non-crystalline In-Ga oxide of metal composition In:Ga = 1:2, Ga atom (bonded to 4 O at 1.83 to 1.91 Å), defect-free, quenched sample 8 by LAK on r2SCAN geometries (remark: such values missed their lab check; a learned potential made the glass) -> ⁷¹Ga QCC (C_Q) 16.0 MHz
amorphous In-Zn oxide (In:Zn = 2:1), Zn atom (neighbours O at 1.96, 1.96 and 2.00 Å; H at 1.71 Å; nearest metal Zn at 3.05 Å; 1.71 Å from the defect) at an O vacancy holding two H (charge 0; as two H on metals; the missing O was bonded to 2 In and 2 Zn; nearest metals Zn at 2.1 Å, In at 2.3 Å, In at 2.5 Å, In at 3.0 Å and Zn at 3.3 Å) by r2SCAN ΔSCF (remark: not checked against measurements; a learned potential made the glass; includes a lasting rearrangement of the glass) -> Zn 2p core-level binding energy shift relative to the Zn average in the defect-free film 0.21 eV
C adatom on Ti(0001), 1.9 C atoms/nm², most stable site by rev-vdW-DF2 (remark: magnetic, but relaxed without spin) -> frozen-host frequency of the lowest-lying of the three vibrational modes of the carbon atom 343 1/cm, second lowest of the three C normal-mode frequencies in a rigid host 484 1/cm, C vibrational frequency (highest of three modes, frozen lattice) 624 1/cm
oxygen-doped wurtzite AlN (6.25% of the anion sites) with 2.08% compensating cation vacancies, (0001) film at -1% biaxial strain, Al47N45O3 cell, lowest unconstrained path found for polarization reversal in 48 formula units by r2SCAN+rVV10 -> V‡ per cation site 20.74 Å3, c/a at the transition state 1.651, calculated band gap (at the transition state) 4.07 eV
amorphous In-Ga-Zn oxide (In:Ga:Zn = 2:3:1), O atom (bonded to 1 In and 2 Ga; 2.77 Å from the defect) at an O vacancy with one H 2.9 Å away (charge -1; as H on metal; the missing O was bonded to 1 In and 2 Ga; the metals nearest to the vacant site are Ga at 1.4 Å, Ga at 1.6 Å, In at 2.2 Å, Ga at 2.8 Å and Ga at 3.5 Å) by r2SCAN (remark: not checked against measurements; a learned potential made the glass; metals trap two of the electrons, and in HSE06 such forms are almost never as stable as charge +1; without the cell's charged background, about 0.2 eV higher per unit of positive charge; with the core hole its sign may differ) -> O 1s BE shift (initial state only) vs. mean O BE of the defect-free film 0.24 eV, change in the atom's initial-state O 1s binding energy on introducing the defect 0.16 eV
gaseous TiClBr, name: bromochlorotitanium by binary-encounter-Bethe (BEB) theory on G0W0 levels//ωB97X-D3(BJ) (remark: not checked against measurements) -> Maxwellian-averaged ionization rate coefficient at an electron temperature of 2 eV 4.1e-16 m³/s, Maxwellian-averaged ionization rate coefficient at an electron temperature of 3 eV 3.3e-15 m³/s, Maxwellian-averaged ionization rate coefficient at an electron temperature of 5 eV 2e-14 m³/s, Maxwellian-averaged ionization rate coefficient at an electron temperature of 10 eV 9.5e-14 m³/s
β-Si3N4 [P6_3/m], hydrogen substituting for nitrogen (H_N), 2c (on the threefold axis) N site, neutral, H relaxed off the site by HSE06 (partly with r2SCAN force constants) + T-matrix (remark: not checked against measurements; this method makes the pure crystal's conductivity far too high; rough, as an atom is too loosely held to be harmonic) -> lowest phonon scattering resonance frequency (sharp or broad) from phase-shift analysis 5.0 THz
aqueous cleavage of the Si-Sb bond of SiH2(OH)-SbH2 (a cluster model of antimony-doped silicon) by acid hydrolysis with H3O⁺, 3 further explicit waters, etchant at 1 mol/L, associative path by ωB97M-V/SMD//B3LYP-D4 (remark: this method missed its lab check; probably too high, as the hydronium must stay beside the bond) -> G_rel of the reactant complex (RC) at 25 °C, with the infinitely separated reactants set to zero 32.3 kJ mol⁻¹, ΔG‡(TS1) vs. separated reactants, 2 H transfers, 25 °C 110.7 kJ mol⁻¹, Gibbs free energy of the first intermediate (bond intact) relative to the separated reactants at 25 °C 81.2 kJ mol⁻¹, ΔG of the second intermediate vs. separated reactants (adduct, 25 °C) 88.8 kJ mol⁻¹, Gibbs energy ΔG at 25 °C of transition state 3 (silicon–antimony bond cleavage accompanied by hydrogen transfer) referenced to infinitely separated reactants 92.1 kJ mol⁻¹, Gibbs free energy of the product complex relative to the separated reactants at 25 °C -37.4 kJ mol⁻¹